Calculated properties

DFT-r2SCAN gives the (11-20) surface plane of V₂GaC (No. 160) (thickness t = 8.7 Å) an electronic density of states near the Fermi level (within about 0.2 eV) of 0.680 states/eV per atom. DFT-r2SCAN predicts that the (10-10) surface plane of ScNi₂Sb (No. 194) (thickness t = 10.9 Å) has a surface formation energy of 1.86 J/m^2. DFT-PBEsol gives the (110) surface plane of Ti₂FeIr (No. 123) (thickness t = 4.2 Å) a net magnetic moment μ of 0.00 μB per atom. DFT (LDA) gives the (100) surface plane of BaCaSb (No. 129) (thickness t = 12.3 Å) an electronic density of states near the Fermi level (within about 0.2 eV) of 1.292 states/eV per atom.